DFT results

We ran r2SCAN+rVV10 on NaSe8Sn4 [#164] and found that its mass density is 5.19 g/cc, its ΔE vs. competing phases is 24 meV atom⁻¹, its cohesive energy is 3.36 eV/atom and its DOS(E_F) is 0.24 per eV per atom.
We ran DFT-r2SCAN on In4PbBi3 [I4/mcm] and found that its mass density is 9.02 g/cc, its ΔE vs. competing phases is 96 meV atom⁻¹, its cohesive energy is 2.38 eV/atom and its DOS(E_F) is 0.41 per eV per atom.
We ran DFT-r2SCAN on In2Ti3 [#83] and found that its mass density is 6.57 g/cc, its ΔE vs. competing phases is 16 meV atom⁻¹, its cohesive energy is 4.00 eV/atom and its DOS(E_F) is 0.50 per eV per atom.
We ran r2SCAN+rVV10 on Fe7Co [P4/mmm] and found that its mass density is 8.18 g/cc, its ΔE vs. competing phases is 6 meV atom⁻¹, its cohesive energy is 4.99 eV/atom and its DOS(E_F) is 0.59 per eV per atom.
When 1T-GeS2 [P-3m1] is calculated with r2SCAN+rVV10, the mass density is 3.82 g/cc, the ΔE vs. competing phases is 114 meV atom⁻¹ and the cohesive energy is 3.69 eV/atom. In the lab, GeS2 (phase not stated) shows a density of 3.01 g/cm³ and a cohesive energy of 3.63 eV per atom (heats of formation).
When C2V3 [#166] is calculated with DFT-r2SCAN, the mass density is 5.84 g/cc, the ΔE vs. competing phases is 21 meV atom⁻¹, the cohesive energy is 6.45 eV/atom and the DOS(E_F) is 0.47 per eV per atom.
When rhombohedral BiFeO3 [#161] is calculated with r2SCAN+U, the mass density is 8.29 g/cc and the ΔE vs. competing phases is 4 meV atom⁻¹. When it is measured, the density is 8.38 g/cm³ (bulk).
We ran r2SCAN+rVV10 on Cs2O12TeW3 [#173] and found that its mass density is 6.62 g/cc, its ΔE vs. competing phases is -14 meV atom⁻¹ and its cohesive energy is 5.75 eV/atom.
We ran r2SCAN+rVV10 on cristobalite-like BO4P and found that its mass density is 2.86 g/cc, its ΔE vs. competing phases is -179 meV atom⁻¹ and its cohesive energy is 6.03 eV/atom. When it is measured, the density is 2.807 g/cm³ (tetragonal, X-ray density, hydrothermally grown).
We ran r2SCAN+rVV10 on Tl2BeCl4 [P21/m] and found that its mass density is 5.11 g/cc, its ΔE vs. competing phases is -9 meV atom⁻¹ and its cohesive energy is 3.43 eV/atom.
When PdSSc2 [#63] is calculated with r2SCAN+rVV10, the mass density is 5.21 g/cc, the ΔE vs. competing phases is 40 meV atom⁻¹, the cohesive energy is 5.48 eV/atom and the DOS(E_F) is 0.48 per eV per atom.
We ran r2SCAN+U on Mn2CrSbO6 [R3] and found that its mass density is 5.55 g/cc and its ΔE vs. competing phases is -2 meV atom⁻¹.
We ran DFT-r2SCAN on YScSe3 [Cmcm] and found that its mass density is 5.20 g/cc, its ΔE vs. competing phases is 23 meV atom⁻¹ and its cohesive energy is 5.21 eV/atom.
When Mn8Sn5 [Pnma] is calculated with DFT-r2SCAN, the mass density is 7.15 g/cc, the ΔE vs. competing phases is 6 meV atom⁻¹, the cohesive energy is 3.30 eV/atom and the DOS(E_F) is 0.52 per eV per atom.
When BaNi2Si2 [#139] is calculated with DFT-r2SCAN, the mass density is 5.31 g/cc, the ΔE vs. competing phases is 77 meV atom⁻¹, the cohesive energy is 4.65 eV/atom and the DOS(E_F) is 0.47 per eV per atom.
We ran DFT-r2SCAN on Ca2O7Ta2 [#227] and found that its mass density is 6.48 g/cc, its ΔE vs. competing phases is 15 meV atom⁻¹ and its cohesive energy is 6.95 eV/atom.
We ran DFT-r2SCAN on Cs2F6RuTl [#225] and found that its mass density is 5.69 g/cc, its ΔE vs. competing phases is 17 meV atom⁻¹ and its cohesive energy is 3.91 eV/atom.
When matlockite ClFPb is calculated with DFT-r2SCAN, the mass density is 7.09 g/cc, the ΔE vs. competing phases is -41 meV atom⁻¹ and the cohesive energy is 3.70 eV/atom. In experiments on it, the density is 7.05 g/cm³ (matlockite).
When As4Ga4SZn [#160] is calculated with DFT-r2SCAN, the mass density is 5.05 g/cc, the ΔE vs. competing phases is 23 meV atom⁻¹ and the cohesive energy is 3.25 eV/atom.
We ran DFT-r2SCAN on HfMg2Sc2 [#139] and found that its mass density is 4.54 g/cc, its ΔE vs. competing phases is 0 meV atom⁻¹ and its DOS(E_F) is 0.73 per eV per atom.
We ran r2SCAN+rVV10 on BrSc [#166] and found that its mass density is 4.03 g/cc, its ΔE vs. competing phases is 23 meV atom⁻¹, its cohesive energy is 4.18 eV/atom and its DOS(E_F) is 0.55 per eV per atom.
We ran DFT-r2SCAN on Co15Ho2Ni2 [#166] and found that its mass density is 9.33 g/cc, its ΔE vs. competing phases is 23 meV atom⁻¹ and its DOS(E_F) is 0.85 per eV per atom.
We ran r2SCAN+rVV10 on GeS2Se2Sr2 [#40] and found that its mass density is 4.17 g/cc, its ΔE vs. competing phases is -20 meV atom⁻¹ and its cohesive energy is 4.38 eV/atom.
We ran r2SCAN+U on AgCrF6 [#2] and found that its mass density is 4.41 g/cc and its ΔE vs. competing phases is -27 meV atom⁻¹.